DFT results

According to harmonic transition-state theory on r2SCAN+rVV10//rev-vdW-DF2, O3* → O2* + O* on Rh(111) precovered with 6.0 Cl/nm² (1.01 nm² cell) (remark: the same calculation in rev-vdW-DF2 missed its lab check on clean surfaces' barriers; an adsorbed state may be short-lived; it may split as it lands; the saddle has no imaginary mode on a rigid slab; the saddle is mainly another motion than the bond's breaking; the slab's lower magnetic state isn't used) has a base-10 logarithm of the forward reaction rate constant in s⁻¹ at 200 °C of 11.3, a base-10 logarithm of the forward reaction rate constant in s⁻¹ at 300 °C of 11.5 and a base-10 logarithm of the forward reaction rate constant in s⁻¹ at 400 °C of 11.7.
At the optB88-vdW//rev-vdW-DF2 level, HCO* → CO* + H* on W(110) (remark: the same calculation in rev-vdW-DF2 missed its lab check) shows a transition-state energy relative to the adsorbed reactant of 0.96 eV.